[r2SCAN meta-GGA] SiC (silicon carbide) (P63mc), interstitial Al at the core of the basal 30° Shockley partial dislocation with C core atoms, 4H polytype, Burgers vector 1/3⟨1-100⟩, line along ⟨11-20⟩, glide plane (0001), core structure: glide set, with its core atoms paired along the line, one defect per 12.3 Å of line: shortest interatomic distance to Al at the core in charge state +1 = 1.84 Å, Löwdin Q(Al), core site, charge state +1 = 0.94 e, distance of the lowest-energy site from the dislocation core centre, charge state +1 = 1.0 Å, ΔV/V (Voronoi) of its most favorable site in the clean core (q = +1) = -3.0 %
[DFT (PBEsol)] Zr (zirconium) (P63/mmc), Al_Zr at the prismatic ⟨a⟩ edge dislocation, Burgers vector b = 1/3⟨11-20⟩, dislocation line ∥ [0001], glide plane (1-100), defect spacing along the line 10.2 Å: bulk value of the shortest Al bond length = 3.08 Å, q_Löwdin(Al), bulk = -0.56 e